[PET-OMat-S (machine-learned potential)] C15 ZrZn2 (space group Fd-3m), neutral Zr vacancy, 24-atom cell, Zn-rich: formation enthalpy = 1.31 eV
[r2SCAN] SiSe2 (space group I-42d) (remark: doubtful: it includes the strain energy of another functional's geometry): ΔHf = -0.50 eV per atom [experiment: SiSe2 (phase not stated): formation enthalpy = -177.6 kJ/mol, or -0.6136 eV/atom (single crystal, 298.15 K, fluorine combustion calorimetry)]
[PBEsol] OsGa3 (space group P42/mnm): lattice parameter a = 6.486 Å, c lattice constant = 6.750 Å, crystal density = 9.342 g/cm³, mean distance to the closest neighbouring atom = 2.454 Å, minimum interatomic distance = 2.441 Å
[SevenNet-l3i5 (machine-learned potential)] AlIn2GaO6 (space group R3): volume = 11.0 Å^3/atom
[LDA] Fe9CoPt2 (space group P2/m) (remark: doubtful: it includes the strain energy of another functional's geometry): ΔHf = 0.06 eV per atom
[PBEsol+D3(BJ)] K3NaIn4Te8 (space group P422): CBM effective mass = 0.25 m0
[r2SCAN] SnGe2C3 (010) (space group Imm2), H-terminated 15.0 Å slab: surface energy referenced to the bulk and molecular H2 = -0.263 J/m²
[PBEsol] ordered In0.5Ga0.5P (11-20) (space group P3m1), 4.0 Å slab: computed VBM–CBM gap = 1.90 eV [experiment: bulk In0.5Ga0.5P (alloy, F-43m): band gap = 1.98 eV]